First-principles data

Crystal; Case; Functional; Remark; max. Ir-C bond length (adsorbate) [Å]
Ir(acac)(CO)2 on Ir(111) pre-covered with 23.0 B atoms per nm²; 1.61 nm² cell, acac: acetylacetonate; rev-vdW-DF2; "the layer has a lower arrangement that the search missed; the search may have missed a lower arrangement of the layer"; 2.21